Q: What does r2SCAN+rVV10 give for a (100) slab of Y3AsS2 [Immm, #71] (7.9-Å-thick slab)?
A: The E_vac − E_F is 2.9 eV.

Q: What does AM05 give for the point defect Si(P) (next to 4 Al) in Al3In2P2As3 [Cm, #8] (1 of 6 replaced) (remark: doubtful: it includes the strain energy of another functional's geometry)?
A: The substitutional energy is 2.0 eV.